DFT results

Q: What does harmonic transition-state theory on r2SCAN+rVV10//rev-vdW-DF2 give for the CH3C(CH)C(CH3)CHO + O → CH3C(C)C(CH3)CHO + OH reaction with all species adsorbed on Ru(10-15) (remark: the same calculation in rev-vdW-DF2 missed its lab check on barriers)?
A: The common logarithm of the rate constant of the forward reaction in s⁻¹ per site, at 200 °C and unit coverages is 1.0, the common logarithm of the rate constant of the forward reaction in s⁻¹ per site, at 300 °C and unit coverages is 3.2, the common logarithm of the rate constant of the forward reaction in s⁻¹ per site, at 400 °C and unit coverages is 4.7 and the log10 kb (s⁻¹ per site, unit coverages) at 300 °C is -0.6.

Q: What does harmonic transition-state theory on RPBE//rev-vdW-DF2 give for SiHF2(ads) → SiF2(ads) + H(ads) on the W(110) surface?
A: The base-10 logarithm of the forward reaction rate constant in s⁻¹ at 200 °C is 12.3, the base-10 logarithm of the forward reaction rate constant in s⁻¹ at 300 °C is 12.4, the base-10 logarithm of the forward reaction rate constant in s⁻¹ at 400 °C is 12.6 and the log10 kb (s⁻¹ per site, unit coverages) at 300 °C is 10.8.

Q: What does harmonic transition-state theory on r2SCAN+rVV10//rev-vdW-DF2 give for 1,3-CHD_ads → cyclo[CH2CHCHCHCHCH]_ads + H_ads on the (111) facet of Ir (chd: 1,3-cyclohexadiene) (remark: the same calculation in rev-vdW-DF2 missed its lab check on barriers)?
A: The base-10 logarithm of the forward reaction rate constant in s⁻¹ at 200 °C is 9.6, the base-10 logarithm of the forward reaction rate constant in s⁻¹ at 300 °C is 10.2, the base-10 logarithm of the forward reaction rate constant in s⁻¹ at 400 °C is 10.6, the log10 kb (s⁻¹ per site, unit coverages) at 300 °C is 3.8 and the base-10 logarithm of the reactive sticking coefficient at 300 °C is 0.0.

Task: estimate the harmonic transition-state theory on r2SCAN+rVV10//rev-vdW-DF2 result for the reaction MoOI3* → MoI3* + O* on Si-terminated tetragonal MoSi2(112) (remark: the same calculation in rev-vdW-DF2 missed its lab check on barriers; the saddle has no imaginary mode on a rigid slab; further bonds break past the saddle).
Answer: base-10 logarithm of the forward reaction rate constant in s⁻¹ at 200 °C 10.7, base-10 logarithm of the forward reaction rate constant in s⁻¹ at 300 °C 11.0, base-10 logarithm of the forward reaction rate constant in s⁻¹ at 400 °C 11.2 and log10 kb (s⁻¹ per site, unit coverages) at 300 °C 4.2

Task: estimate the harmonic transition-state theory on rev-vdW-DF2 result for decomposition of adsorbed Mo(PF)F to adsorbed MoF and adsorbed PF on the Mo(110) surface (remark: this method missed its lab check on barriers).
Answer: base-10 logarithm of the forward reaction rate constant in s⁻¹ at 200 °C 3.7, base-10 logarithm of the forward reaction rate constant in s⁻¹ at 300 °C 5.3, base-10 logarithm of the forward reaction rate constant in s⁻¹ at 400 °C 6.5 and log10 kb (s⁻¹ per site, unit coverages) at 300 °C 6.1

Q: What does harmonic transition-state theory on r2SCAN+rVV10//rev-vdW-DF2 give for AlHCl2(ads) → AlHCl(ads) + Cl(ads) on the Ni(111) surface (remark: the same calculation in rev-vdW-DF2 missed its lab check on barriers; DFT didn't follow the whole path)?
A: The base-10 logarithm of the forward reaction rate constant in s⁻¹ at 200 °C is 12.3, the base-10 logarithm of the forward reaction rate constant in s⁻¹ at 300 °C is 12.3, the base-10 logarithm of the forward reaction rate constant in s⁻¹ at 400 °C is 12.3, the log10 kb (s⁻¹ per site, unit coverages) at 300 °C is 10.9 and the base-10 logarithm of the reactive sticking coefficient at 300 °C is 0.0.

Task: estimate the harmonic transition-state theory on r2SCAN+rVV10//rev-vdW-DF2 result for the elementary step AlH(CH3)2I* + TaI4* → Al(CH3)2I* + TaHI4* on Al-terminated Al3Ta(110) (remark: the same calculation in rev-vdW-DF2 missed its lab check on barriers; close to its periodic image, so may depend on the cell's size; only an estimate, as no saddle converged; further bonds break past the saddle).
Answer: common logarithm of the rate constant of the forward reaction in s⁻¹ per site, at 200 °C and unit coverages -1.1, common logarithm of the rate constant of the forward reaction in s⁻¹ per site, at 300 °C and unit coverages 1.4, common logarithm of the rate constant of the forward reaction in s⁻¹ per site, at 400 °C and unit coverages 3.1 and log10 kb (s⁻¹ per site, unit coverages) at 300 °C -0.5

Q: What does harmonic transition-state theory on rev-vdW-DF2 give for HCHO* → HCO* + H* on Al/Ir-terminated IrAl(110) (remark: this method missed its lab check on barriers)?
A: The base-10 logarithm of the forward reaction rate constant in s⁻¹ at 200 °C is 7.9, the base-10 logarithm of the forward reaction rate constant in s⁻¹ at 300 °C is 8.9, the base-10 logarithm of the forward reaction rate constant in s⁻¹ at 400 °C is 9.5, the log10 kb (s⁻¹ per site, unit coverages) at 300 °C is 2.1 and the base-10 logarithm of the reactive sticking coefficient at 300 °C is 0.0.

Task: estimate the harmonic transition-state theory on rev-vdW-DF2 result for dissociation of adsorbed SiBrCl3 into SiBrCl2* and Cl* on Si-terminated NbSi2(10-12) (remark: this method missed its lab check on barriers).
Answer: base-10 logarithm of the forward reaction rate constant in s⁻¹ at 200 °C 8.1, base-10 logarithm of the forward reaction rate constant in s⁻¹ at 300 °C 8.9, base-10 logarithm of the forward reaction rate constant in s⁻¹ at 400 °C 9.4, log10 kb (s⁻¹ per site, unit coverages) at 300 °C -2.8 and base-10 logarithm of the reactive sticking coefficient at 300 °C -4.3

Task: estimate the harmonic transition-state theory on optB88-vdW//rev-vdW-DF2 result for CHCHCHC* → CCHCHC* + H* on N/Ti-terminated TiN(100) (remark: the same calculation in rev-vdW-DF2 missed its lab check on barriers).
Answer: base-10 logarithm of the forward reaction rate constant in s⁻¹ at 200 °C -2.5, base-10 logarithm of the forward reaction rate constant in s⁻¹ at 300 °C 0.1, base-10 logarithm of the forward reaction rate constant in s⁻¹ at 400 °C 1.9 and log10 kb (s⁻¹ per site, unit coverages) at 300 °C 9.2

Q: What does harmonic transition-state theory on optB88-vdW//rev-vdW-DF2 give for the reaction (CH3)3CNH2* → (CH3)3CNH* + H* on Si-terminated Mo3Si(110) (remark: the same calculation in rev-vdW-DF2 missed its lab check on barriers)?
A: The base-10 logarithm of the forward reaction rate constant in s⁻¹ at 200 °C is 1.5, the base-10 logarithm of the forward reaction rate constant in s⁻¹ at 300 °C is 3.6, the base-10 logarithm of the forward reaction rate constant in s⁻¹ at 400 °C is 5.1, the log10 kb (s⁻¹ per site, unit coverages) at 300 °C is 3.9 and the base-10 logarithm of the reactive sticking coefficient at 300 °C is -3.2.

Task: estimate the harmonic transition-state theory on rev-vdW-DF2 result for the reaction SiClN(C(CH3)(NCH(CH3)2))(CH(CH3)2)* → iPr-amd* + SiCl* on Si-terminated CoSi2(111) (iPr-amd: N,N'-diisopropylacetamidinate) (remark: this method missed its lab check on barriers).
Answer: base-10 logarithm of the forward reaction rate constant in s⁻¹ at 200 °C 0.2, base-10 logarithm of the forward reaction rate constant in s⁻¹ at 300 °C 2.4, base-10 logarithm of the forward reaction rate constant in s⁻¹ at 400 °C 4.0 and log10 kb (s⁻¹ per site, unit coverages) at 300 °C 3.4

Q: What does harmonic transition-state theory on optB88-vdW//rev-vdW-DF2 give for Mo(HCl)(NH)Cl* → Mo(NH)Cl* + HCl* on the Mo/N-terminated β-Mo2N(001) surface (remark: the same calculation in rev-vdW-DF2 missed its lab check on barriers; only an estimate, as no saddle converged)?
A: The base-10 logarithm of the forward reaction rate constant in s⁻¹ at 200 °C is 13.0, the base-10 logarithm of the forward reaction rate constant in s⁻¹ at 300 °C is 13.1, the base-10 logarithm of the forward reaction rate constant in s⁻¹ at 400 °C is 13.0 and the log10 kb (s⁻¹ per site, unit coverages) at 300 °C is 11.6.

Q: What does harmonic transition-state theory on optB88-vdW//rev-vdW-DF2 give for the splitting of adsorbed CH2 into adsorbed CH and one hydrogen adatom on the silicon-terminated (210) face of TiSi (axis lengths b < c < a) (remark: the same calculation in rev-vdW-DF2 missed its lab check on barriers)?
A: The base-10 logarithm of the forward reaction rate constant in s⁻¹ at 200 °C is 3.7, the base-10 logarithm of the forward reaction rate constant in s⁻¹ at 300 °C is 5.4, the base-10 logarithm of the forward reaction rate constant in s⁻¹ at 400 °C is 6.6 and the log10 kb (s⁻¹ per site, unit coverages) at 300 °C is 7.2.

Q: What does harmonic transition-state theory on r2SCAN+rVV10//rev-vdW-DF2 give for the reaction SiF2I2* → SiFI2* + F* on Si-terminated MnP-type RhSi(011) (axes b < a < c) (remark: the same calculation in rev-vdW-DF2 missed its lab check on barriers; the path may rise further; only an estimate, as no saddle converged; further bonds break past the saddle)?
A: The base-10 logarithm of the forward reaction rate constant in s⁻¹ at 200 °C is 10.2, the base-10 logarithm of the forward reaction rate constant in s⁻¹ at 300 °C is 10.6, the base-10 logarithm of the forward reaction rate constant in s⁻¹ at 400 °C is 10.8, the log10 kb (s⁻¹ per site, unit coverages) at 300 °C is -2.2 and the base-10 logarithm of the reactive sticking coefficient at 300 °C is -0.5.

Task: estimate the harmonic transition-state theory on rev-vdW-DF2 result for dissociation of adsorbed SiClI2 into SiClI* and I* on Si-terminated NiSi2(111) (remark: this method missed its lab check on barriers).
Answer: base-10 logarithm of the forward reaction rate constant in s⁻¹ at 200 °C 7.5, base-10 logarithm of the forward reaction rate constant in s⁻¹ at 300 °C 8.4, base-10 logarithm of the forward reaction rate constant in s⁻¹ at 400 °C 9.1 and log10 kb (s⁻¹ per site, unit coverages) at 300 °C 7.3